Compound, Symmetry, System, Functional, Remark, Result
ScNi2Ag, P4/mmm, "Ti incorporated on the Sc sublattice (Ti_Sc), 1 out of 8", DFT-HSE06, -, D(E) averaged from about 0.4 eV below to about 0.4 eV above E_F 0.432 states/eV per atom
MgNiSi, P4/nmm, -, DFT-r2SCAN, -, formation energy from the elements -0.38 eV atom⁻¹
NaRuBi2O6, R3, "neutral Ru antisite on the Bi site (Ru_Bi) (site 1 of 2), 30-atom supercell, referenced to the pure elements", DFT-PBEsol, -, formation energy 1.62 eV
InGa2S2Se, Cm, -, r2SCAN-L, -, harmonic average of the effective mass of holes over crystal directions 0.729 m₀
Cu3Au-type PdCu3, -, "Ge incorporated on the Pd sublattice (Ge_Pd), 1 out of 8", DFT-r2SCAN, -, ΔE_sub 0.24 eV
SrCa2Au, P4/mmm, "neutral Ca monovacancy (V_Ca), 32-atom supercell, referenced to the pure elements", OFR2, doubtful: it includes the strain energy of another functional's geometry, formation energy 1.39 eV
Hg4SeTe3, P-4m2, -, DFT-HSE06, "doubtful: the k-mesh, or the interpolation on it, may be too coarse", calculated maximum gap around the Fermi energy 0.299 eV; calculated HOMO-LUMO gap 0.299 eV
KGeH3, P2_1/m, -, DFT-PBEsol, -, V/N 16.0 Å3/atom
ordered Ta0.5Nb0.5MoS4, Pmm2, "neutral Ta antisite on the Mo site (Ta_Mo) (site 2 of 2), 24-atom supercell", rev-vdW-DF2, -, D(E) averaged from about 0.4 eV below to about 0.4 eV above E_F 0.505 states/eV per atom
CuBiS2, R-3m, "(11-20) surface plane, t_film = 6.3 Å", DFT-PBEsol, -, E_surf 0.40 J/m2
Na4InBr5, I4/m, -, DFT-PBEsol, -, θ_D from the mean sound velocity 181.9 K
CaMn2NP, Cmcm, "(100) surface plane, t_film = 7.1 Å", DFT-PBEsol, -, D(E) averaged from about 0.2 eV below to about 0.2 eV above E_F 0.648 states/eV per atom; largest atomic spin magnetic moment 1.920 Bohr magnetons
Ca2Pd3, -, "(110) film, about 9 Å thick, with Sr for the outermost Ca", optPBE-vdW, -, WF 3.38 eV
La6P5S, C2/m, "(010) surface plane, t_film = 6.3 Å", DFT-PBEsol, -, E_surf 1.48 J/m2
InAl5As6, C2, -, DFT-HSE06, -, calculated maximum gap around the Fermi energy 2.094 eV; calculated HOMO-LUMO gap 2.094 eV
LiVSe2, R3m, -, PET-OMAD-S+D3(BJ) (machine-learned potential), -, stiffness matrix element C44 49.11 GPa; Voigt-Reuss-Hill Poisson ratio ν_VRH 0.237; aggregate compressional wave velocity V_P 5.031 km s⁻¹; transverse sound velocity v_t of the polycrystalline aggregate 2.953 km s⁻¹; θ_D from the mean sound velocity 390.9 K
Ti2Pd, -, "(101)-oriented film, thickness ≈ 12 Å, Mg substituted for the outermost Ti", DFT-r2SCAN, -, D(E) averaged from about 0.2 eV below to about 0.2 eV above E_F 0.793 states/eV per atom
HfPdSi, P31m, "neutral Pd antisite on the Si site (Pd_Si) (next to 3 Hf and 6 Pd), 27-atom supercell", WC, "doubtful: the average over energy may be far from the value at the Fermi level itself, and can even change the other way", D(E) averaged from about 0.4 eV below to about 0.4 eV above E_F 0.455 states/eV per atom
SiC, P3m1, "Re substituting for Si (site 1 of 5), 1 in 20", AM05, doubtful: it includes the strain energy of another functional's geometry, ΔE_sub 4.69 eV
InBi, P4/nmm, "(100) surface plane, t_film = 4.9 Å", r2SCAN+D3(BJ), doubtful, D(E) averaged from about 0.2 eV below to about 0.2 eV above E_F 0.199 states/eV per atom
InAl2As3, Cc, "(010) surface plane, t_film = 6.2 Å", SOGGA, doubtful: it includes the strain energy of another functional's geometry, E_surf 0.75 J/m2
V2MoCr, Fm-3m, "neutral vanadium antisite on the Mo site, 32-atom supercell", DFT-r2SCAN, -, D(E) averaged from about 0.4 eV below to about 0.4 eV above E_F 1.034 states/eV per atom
TiNbWAl, P4mm, "(110) surface plane, t_film = 9.2 Å", PET-OMat-S (machine-learned potential), -, E_surf 2.19 J/m2
Heusler Co2FeSi, -, "Rh incorporated on the Si sublattice (Rh_Si), 1 out of 8", DFT-PBEsol, -, a-axis length 5.564 Å; mean distance between the dopant and its 8 nearest neighbours 2.515 Å; per-atom volume change ΔV/V_0 0.760 %